Relaxed structures from a DFT study of In on Si's site at the C core of the Lomer edge dislocation in SiC (F-43m)

They can include metastable forms and reference structures, such as a clean host or a free molecule. Learned potentials proposed many of the starting structures, and made any amorphous part.

The defect in the dipole's cell (C280InSi279, charge +1), relaxed in r2SCAN:
560
Lattice="15.3561 -15.482 -1.5404 15.3562 15.482 1.5401 0 0 12.3218" pbc="T T T"
C 23.543 -3.819 -0.15
Si 15.329 -13.813 0.001
C 16.977 -12.722 0
C 13.928 -12.644 0
Si 15.753 -9.395 0
Si 18.832 -9.441 0
Si 12.74 -9.322 0
Si 9.729 -9.21 0
C 20.431 -8.356 -0.001
C 14.277 -8.266 -0.001
C 17.315 -8.303 -0.001
C 8.187 -8.196 0
C 11.271 -8.209 -0.001
Si 6.648 -5.162 0
Si 9.725 -5.163 -0.001
Si 12.733 -5.074 -0.001
Si 15.73 -4.989 -0.002
Si 18.824 -4.946 -0.001
Si 21.978 -4.895 -0.022
Si 25.109 -4.895 -0.021
C 8.187 -4.178 0
C 5.177 -4.059 0.001
C 11.196 -4.059 -0.001
C 14.16 -3.904 -0.001
C 17.207 -3.856 -0.001
C 20.334 -3.785 0.001
C 26.752 -3.786 0.003
Si 7.036 -1.042 0
Si 9.336 -1.042 -0.001
Si 4.186 -0.674 0.001
Si 12.185 -0.673 -0.001
Si 1.141 -0.578 0.001
Si 15.231 -0.577 -0.002
Si 18.327 -0.506 -0.003
Si 28.759 -0.506 0
Si 21.477 -0.334 -0.007
Si 25.611 -0.334 -0.004
C 15.086 -14.896 1.542
Si 14.084 -11.56 1.542
Si 17.132 -11.628 1.541
C 18.763 -10.561 1.54
C 15.67 -10.486 1.54
C 12.678 -10.376 1.54
Si 8.186 -7.184 1.54
Si 11.273 -7.189 1.54
Si 14.289 -7.198 1.539
Si 17.329 -7.191 1.539
Si 20.441 -7.201 1.54
Si 23.543 -7.206 1.54
C 6.64 -6.177 1.54
C 9.734 -6.177 1.54
C 12.778 -6.119 1.539
C 15.786 -6.081 1.539
C 18.866 -6.073 1.539
C 21.988 -6.04 1.54
Si 8.186 -3.176 1.54
Si 5.252 -3.018 1.541
Si 11.12 -3.018 1.539
Si 14.026 -2.82 1.539
Si 17.067 -2.754 1.539
Si 20.2 -2.645 1.539
Si 26.888 -2.646 1.541
In 23.544 -2.397 1.54
C 6.771 -2.049 1.54
C 9.602 -2.049 1.54
C 3.938 -1.755 1.541
C 12.435 -1.754 1.539
C 15.442 -1.662 1.539
C 18.506 -1.598 1.539
C 28.581 -1.599 1.541
C 21.534 -1.347 1.539
C 25.553 -1.347 1.541
Si 6.244 1.44 1.54
Si 10.128 1.44 1.54
Si 3.06 1.603 1.541
Si 13.312 1.604 1.539
Si 16.4 1.669 1.539
Si 19.416 1.769 1.539
Si 27.671 1.769 1.541
Si 22.255 2.075 1.538
Si 24.834 2.076 1.541
C 8.188 2.409 1.54
C 4.785 2.656 1.54
C 11.588 2.655 1.54
C 14.753 2.76 1.54
C 17.803 2.838 1.54
C 20.702 3.044 1.54
C 26.386 3.044 1.54
C 23.544 3.32 1.54
Si 6.624 5.947 1.54
Si 9.751 5.947 1.54
Si 12.898 6.041 1.541
Si 15.977 6.087 1.54
Si 18.99 6.16 1.539
Si 22.001 6.272 1.54
C 8.187 7.106 1.539
C 11.299 7.126 1.54
C 14.415 7.178 1.541
C 17.453 7.215 1.541
C 20.459 7.273 1.54
Si 18.996 10.408 1.54
Si 12.907 10.536 1.542
Si 16 10.493 1.541
C 14.523 11.625 1.542
C 17.57 11.577 1.541
Si 15.327 -13.814 3.083
C 16.975 -12.722 3.081
C 13.928 -12.642 3.085
Si 15.753 -9.395 3.081
Si 18.832 -9.441 3.08
Si 12.74 -9.321 3.081
Si 9.729 -9.21 3.081
C 20.431 -8.356 3.08
C 14.277 -8.266 3.08
C 17.315 -8.303 3.08
C 8.187 -8.196 3.08
C 11.271 -8.209 3.08
Si 6.648 -5.162 3.08
Si 9.725 -5.163 3.08
Si 12.733 -5.074 3.08
Si 15.73 -4.989 3.079
Si 18.824 -4.946 3.078
Si 21.978 -4.895 3.101
Si 25.109 -4.895 3.102
C 8.187 -4.178 3.08
C 5.177 -4.059 3.081
C 11.196 -4.059 3.079
C 14.16 -3.904 3.079
C 17.207 -3.856 3.078
C 20.334 -3.785 3.077
C 26.752 -3.786 3.079
Si 7.036 -1.042 3.081
Si 9.336 -1.042 3.08
Si 4.186 -0.674 3.081
Si 12.185 -0.673 3.08
Si 1.141 -0.577 3.082
Si 15.231 -0.577 3.079
Si 18.327 -0.506 3.08
Si 28.759 -0.506 3.083
Si 21.477 -0.334 3.084
Si 25.611 -0.334 3.086
C 5.905 0.38 3.081
C 10.468 0.38 3.08
C 2.809 0.52 3.081
C 13.564 0.521 3.08
C 16.644 0.586 3.08
C 19.72 0.705 3.094
C 27.367 0.705 3.096
C 22.724 1.066 3.081
C 24.364 1.066 3.083
Si 8.187 3.581 3.081
Si 4.912 3.764 3.081
Si 11.461 3.764 3.08
Si 14.598 3.854 3.08
Si 17.646 3.922 3.081
Si 20.606 4.095 3.08
Si 26.481 4.095 3.082
Si 23.543 4.282 3.081
C 6.598 4.782 3.08
C 9.777 4.782 3.08
C 12.967 4.921 3.081
C 16.061 4.995 3.081
C 19.053 5.105 3.081
C 22.012 5.267 3.08
C 25.075 5.267 3.08
Si 11.29 8.281 3.081
Si 14.401 8.291 3.081
Si 17.441 8.285 3.081
Si 20.456 8.294 3.08
C 9.743 9.442 3.081
C 12.864 9.408 3.081
C 15.944 9.4 3.081
C 18.952 9.362 3.081
Si 14.662 12.727 3.082
Si 17.702 12.661 3.081
C 16.288 13.819 3.082
C 23.543 -3.819 3.23
C 15.073 -14.901 4.621
Si 14.083 -11.56 4.624
Si 17.13 -11.629 4.621
C 18.762 -10.561 4.62
C 15.669 -10.486 4.621
C 12.678 -10.375 4.621
Si 8.186 -7.183 4.62
Si 11.273 -7.188 4.621
Si 14.289 -7.197 4.62
Si 17.328 -7.191 4.62
Si 20.434 -7.212 4.626
Si 23.543 -7.214 4.626
C 6.64 -6.177 4.621
C 9.734 -6.177 4.62
C 12.778 -6.119 4.62
C 15.786 -6.081 4.62
C 18.865 -6.075 4.62
C 21.973 -6.061 4.634
Si 8.186 -3.175 4.621
Si 5.25 -3.018 4.621
Si 11.123 -3.017 4.62
Si 14.035 -2.82 4.619
Si 17.09 -2.756 4.618
Si 20.251 -2.667 4.614
Si 26.836 -2.667 4.617
Si 23.545 -2.58 4.631
C 6.77 -2.05 4.621
C 9.603 -2.049 4.62
C 3.933 -1.755 4.621
C 12.44 -1.754 4.619
C 15.456 -1.664 4.619
C 18.548 -1.604 4.618
C 28.538 -1.605 4.62
C 21.754 -1.473 4.613
C 25.333 -1.473 4.615
Si 6.242 1.439 4.621
Si 10.13 1.44 4.621
Si 3.058 1.602 4.622
Si 13.314 1.603 4.62
Si 16.403 1.668 4.621
Si 19.417 1.77 4.626
Si 27.67 1.77 4.629
Si 22.254 2.078 4.62
Si 24.835 2.078 4.623
C 8.188 2.409 4.621
C 4.784 2.655 4.621
C 11.589 2.655 4.62
C 14.755 2.759 4.621
C 17.803 2.839 4.625
C 20.702 3.046 4.622
C 26.386 3.046 4.623
C 23.544 3.321 4.622
Si 6.623 5.947 4.621
Si 9.751 5.947 4.621
Si 12.898 6.041 4.621
Si 15.977 6.088 4.621
Si 18.99 6.161 4.62
Si 22.001 6.273 4.62
C 8.187 7.106 4.622
C 11.299 7.126 4.621
C 14.415 7.178 4.622
C 17.453 7.216 4.622
C 20.46 7.273 4.621
Si 18.996 10.408 4.621
Si 12.907 10.536 4.621
Si 16 10.493 4.622
C 14.523 11.625 4.621
C 17.57 11.577 4.621
Si 15.32 -13.817 6.162
C 16.971 -12.724 6.161
C 13.919 -12.649 6.161
Si 15.753 -9.394 6.161
Si 18.829 -9.444 6.162
Si 12.74 -9.32 6.161
Si 9.729 -9.208 6.161
C 20.427 -8.362 6.164
C 14.277 -8.265 6.16
C 17.315 -8.303 6.16
C 8.187 -8.195 6.161
C 11.271 -8.208 6.161
Si 6.647 -5.162 6.161
Si 9.725 -5.162 6.161
Si 12.735 -5.073 6.16
Si 15.732 -4.988 6.159
Si 18.822 -4.948 6.159
Si 21.967 -4.887 6.162
Si 25.12 -4.887 6.163
C 8.187 -4.178 6.161
C 5.176 -4.059 6.162
C 11.197 -4.059 6.16
C 14.162 -3.903 6.16
C 17.212 -3.857 6.159
C 20.337 -3.789 6.159
C 26.749 -3.79 6.161
C 23.543 -3.695 6.187
Si 7.036 -1.041 6.161
Si 9.336 -1.041 6.16
Si 4.182 -0.675 6.162
Si 12.189 -0.674 6.16
Si 1.132 -0.58 6.162
Si 15.24 -0.579 6.159
Si 18.347 -0.514 6.158
Si 28.739 -0.514 6.161
Si 21.544 -0.372 6.155
Si 25.543 -0.372 6.158
C 5.902 0.379 6.161
C 10.471 0.379 6.16
C 2.804 0.518 6.161
C 13.569 0.519 6.16
C 16.657 0.581 6.16
C 19.752 0.68 6.16
C 27.334 0.68 6.162
C 22.728 1.065 6.159
C 24.359 1.065 6.161
Si 8.187 3.58 6.161
Si 4.911 3.763 6.161
Si 11.462 3.763 6.161
Si 14.6 3.853 6.161
Si 17.647 3.923 6.162
Si 20.607 4.097 6.161
Si 26.481 4.097 6.163
Si 23.543 4.284 6.162
C 6.597 4.781 6.161
C 9.777 4.781 6.161
C 12.968 4.92 6.161
C 16.061 4.995 6.162
C 19.053 5.106 6.162
C 22.013 5.269 6.161
C 25.074 5.269 6.161
Si 11.296 8.27 6.168
Si 14.402 8.291 6.162
Si 17.441 8.285 6.161
Si 20.456 8.295 6.161
C 9.757 9.421 6.175
C 12.865 9.407 6.162
C 15.944 9.4 6.162
C 18.952 9.363 6.162
Si 14.64 12.725 6.161
Si 17.694 12.662 6.162
C 16.273 13.817 6.161
C 15.073 -14.901 7.702
Si 14.082 -11.56 7.699
Si 17.128 -11.631 7.7
C 18.759 -10.565 7.7
C 15.669 -10.487 7.699
C 12.678 -10.375 7.7
Si 8.186 -7.183 7.701
Si 11.273 -7.188 7.701
Si 14.289 -7.197 7.7
Si 17.328 -7.192 7.7
Si 20.435 -7.209 7.7
Si 23.543 -7.213 7.701
C 6.64 -6.177 7.701
C 9.735 -6.177 7.701
C 12.778 -6.118 7.7
C 15.787 -6.081 7.7
C 18.867 -6.074 7.7
C 21.985 -6.043 7.701
Si 8.186 -3.175 7.701
Si 5.249 -3.017 7.702
Si 11.123 -3.017 7.7
Si 14.037 -2.82 7.7
Si 17.094 -2.757 7.699
Si 20.255 -2.669 7.7
Si 26.832 -2.669 7.702
Si 23.544 -2.547 7.701
C 6.77 -2.05 7.701
C 9.603 -2.049 7.7
C 3.931 -1.756 7.702
C 12.442 -1.755 7.7
C 15.46 -1.665 7.7
C 18.555 -1.607 7.7
C 28.531 -1.608 7.702
C 21.768 -1.477 7.7
C 25.319 -1.477 7.702
Si 6.241 1.438 7.701
Si 10.132 1.439 7.7
Si 3.054 1.601 7.702
Si 13.318 1.602 7.7
Si 16.409 1.665 7.699
Si 19.431 1.757 7.699
Si 27.656 1.758 7.702
Si 22.254 2.077 7.699
Si 24.834 2.077 7.702
C 8.188 2.407 7.701
C 4.782 2.654 7.701
C 11.591 2.654 7.7
C 14.759 2.757 7.7
C 17.812 2.833 7.701
C 20.704 3.045 7.701
C 26.384 3.045 7.701
C 23.544 3.319 7.701
Si 6.622 5.943 7.702
Si 9.752 5.943 7.702
Si 12.901 6.038 7.703
Si 15.977 6.088 7.701
Si 18.99 6.162 7.7
Si 22.001 6.274 7.701
C 8.187 7.102 7.704
C 11.303 7.119 7.705
C 14.415 7.178 7.702
C 17.453 7.216 7.702
C 20.46 7.274 7.701
Si 18.994 10.409 7.702
Si 12.908 10.533 7.701
Si 15.998 10.494 7.702
C 14.518 11.625 7.702
C 17.567 11.578 7.702
Si 15.326 -13.814 9.241
C 16.975 -12.723 9.241
C 13.927 -12.643 9.237
Si 15.753 -9.395 9.24
Si 18.829 -9.445 9.239
Si 12.74 -9.322 9.241
Si 9.729 -9.21 9.241
C 20.427 -8.363 9.237
C 14.277 -8.266 9.24
C 17.315 -8.304 9.24
C 8.187 -8.196 9.241
C 11.271 -8.209 9.241
Si 6.647 -5.162 9.241
Si 9.725 -5.162 9.241
Si 12.734 -5.073 9.24
Si 15.732 -4.988 9.24
Si 18.822 -4.948 9.241
Si 21.967 -4.887 9.239
Si 25.12 -4.887 9.24
C 8.187 -4.178 9.241
C 5.176 -4.059 9.242
C 11.197 -4.059 9.24
C 14.162 -3.903 9.24
C 17.212 -3.857 9.24
C 20.337 -3.789 9.241
C 26.749 -3.79 9.243
C 23.543 -3.695 9.215
Si 7.036 -1.041 9.241
Si 9.336 -1.041 9.241
Si 4.182 -0.675 9.242
Si 12.189 -0.673 9.24
Si 1.132 -0.579 9.243
Si 15.24 -0.579 9.24
Si 18.347 -0.514 9.24
Si 28.739 -0.514 9.243
Si 21.544 -0.372 9.244
Si 25.543 -0.372 9.246
C 5.902 0.379 9.242
C 10.471 0.379 9.241
C 2.804 0.518 9.242
C 13.569 0.519 9.24
C 16.657 0.581 9.24
C 19.752 0.68 9.239
C 27.335 0.68 9.241
C 22.728 1.065 9.24
C 24.359 1.066 9.242
Si 8.187 3.578 9.241
Si 4.91 3.761 9.241
Si 11.463 3.761 9.241
Si 14.601 3.852 9.24
Si 17.648 3.922 9.238
Si 20.607 4.097 9.239
Si 26.48 4.097 9.241
Si 23.543 4.283 9.24
C 6.596 4.778 9.241
C 9.778 4.778 9.241
C 12.971 4.917 9.241
C 16.062 4.995 9.24
C 19.054 5.106 9.241
C 22.013 5.269 9.24
C 25.074 5.268 9.24
Si 11.295 8.273 9.242
Si 14.402 8.29 9.242
Si 17.441 8.286 9.242
Si 20.456 8.295 9.241
C 9.745 9.439 9.241
C 12.864 9.407 9.242
C 15.943 9.4 9.242
C 18.952 9.363 9.242
Si 14.636 12.724 9.242
Si 17.692 12.662 9.242
C 16.269 13.816 9.242
C 15.085 -14.896 10.781
Si 14.084 -11.56 10.78
Si 17.131 -11.629 10.781
C 18.762 -10.561 10.781
C 15.67 -10.487 10.78
C 12.678 -10.376 10.781
Si 8.186 -7.184 10.781
Si 11.273 -7.189 10.781
Si 14.289 -7.198 10.78
Si 17.328 -7.191 10.78
Si 20.434 -7.212 10.774
Si 23.543 -7.214 10.776
C 6.64 -6.177 10.782
C 9.734 -6.177 10.781
C 12.778 -6.119 10.78
C 15.786 -6.082 10.78
C 18.865 -6.075 10.78
C 21.973 -6.061 10.767
Si 8.186 -3.175 10.781
Si 5.25 -3.018 10.782
Si 11.123 -3.017 10.781
Si 14.035 -2.82 10.78
Si 17.09 -2.756 10.781
Si 20.251 -2.667 10.785
Si 26.836 -2.667 10.787
Si 23.544 -2.581 10.771
C 6.77 -2.05 10.782
C 9.603 -2.049 10.781
C 3.933 -1.755 10.783
C 12.44 -1.754 10.781
C 15.456 -1.664 10.781
C 18.548 -1.604 10.781
C 28.538 -1.605 10.784
C 21.753 -1.473 10.787
C 25.333 -1.473 10.788
Si 6.242 1.439 10.781
Si 10.13 1.439 10.781
Si 3.057 1.602 10.782
Si 13.315 1.603 10.78
Si 16.403 1.668 10.778
Si 19.417 1.77 10.773
Si 27.67 1.77 10.775
Si 22.254 2.078 10.779
Si 24.835 2.078 10.782
C 8.188 2.408 10.781
C 4.784 2.655 10.782
C 11.59 2.654 10.781
C 14.756 2.759 10.781
C 17.804 2.839 10.776
C 20.702 3.046 10.779
C 26.386 3.046 10.779
C 23.544 3.32 10.78
Si 6.622 5.943 10.78
Si 9.752 5.943 10.78
Si 12.901 6.037 10.78
Si 15.977 6.087 10.781
Si 18.99 6.161 10.78
Si 22.001 6.273 10.781
C 8.187 7.102 10.778
C 11.303 7.119 10.778
C 14.415 7.177 10.782
C 17.453 7.216 10.782
C 20.46 7.273 10.781
Si 18.994 10.409 10.782
Si 12.908 10.533 10.783
Si 15.998 10.494 10.783
C 14.518 11.624 10.783
C 17.567 11.578 10.783
C 5.905 0.38 12.322
C 10.468 0.38 12.321
C 2.809 0.52 12.322
C 13.564 0.521 12.321
C 16.644 0.586 12.32
C 19.72 0.705 12.305
C 27.367 0.705 12.307
C 22.723 1.066 12.319
C 24.364 1.066 12.321
Si 8.187 3.58 12.321
Si 4.912 3.763 12.322
Si 11.462 3.763 12.321
Si 14.598 3.853 12.321
Si 17.646 3.922 12.319
Si 20.606 4.095 12.32
Si 26.481 4.095 12.321
Si 23.543 4.282 12.321
C 6.597 4.781 12.321
C 9.777 4.781 12.321
C 12.968 4.92 12.322
C 16.061 4.995 12.321
C 19.053 5.105 12.322
C 22.012 5.267 12.321
C 25.075 5.267 12.321
Si 11.296 8.27 12.316
Si 14.403 8.29 12.322
Si 17.441 8.285 12.322
Si 20.456 8.294 12.321
C 9.757 9.421 12.308
C 12.865 9.406 12.322
C 15.944 9.399 12.322
C 18.952 9.363 12.322
Si 14.64 12.725 12.324
Si 17.694 12.662 12.323
C 16.273 13.817 12.323
